Simulation summary

| Formula | Space group | System | Functional | Remark | top zone-centre optical mode [cm^-1] |
|---|---|---|---|---|---|
| LaPt$_{4}$Al$_{3}$ | R-3m | - | DFT-r2SCAN | without LO-TO splitting | 348 |
| Ba$_{2}$IrNiO$_{6}$ | Fm-3m | - | DFT-r2SCAN | without LO-TO splitting | 707 |
| TaCrC | P3m1 | biaxially strained by +1.5% in the (11-20) plane, cell otherwise fixed | DFT-PBEsol | without LO-TO splitting | 673 |
| KNa$_{2}$Hg$_{3}$SbP | R3m | - | PET-OMAD-S (machine-learned potential) | doubtful: it relaxed to a cell whose proportions differ from the given one's by over 8%; without LO-TO splitting | 252 |